rev-vdW-DF2//r2SCAN+rVV10 gives the etch step (*O)3Si(OH) + HF(g) + H2O(g) → (*O)2SiF(OH) + *OH + H2O(g) (HF breaking the Si-O back bond, with H2O as the proton's relay) on α-cristobalite SiO2(101) with 4.9 single silanols per nm² (1.63 nm² cell) (remark: r2SCAN+rVV10 missed its lab check on barriers) an intrinsic barrier from the adsorbed state of 1.12 eV, an energy of the TS referenced to the separated reactants of -0.16 eV and a reverse activation energy from the adsorbed products of 0.22 eV.

r2SCAN+rVV10 predicts that the reaction SiH2Cl2(g) → SiHCl2* + H* (dissociative adsorption) at the two atoms of one dimer (bare Ge and bare Ge) on clean strained Ge(001)-(2×1), ε_∥ = +1.5% (2.64 nm² cell) (remark: this method missed its lab check on barriers) has a forward reaction barrier from the adsorbed state of 0.44 eV, an apparent barrier referenced to separated reactants of 0.01 eV, a reverse activation energy of 1.71 eV and an overall kinetic barrier (largest cumulative energy climb between any state and a later one) of 0.44 eV.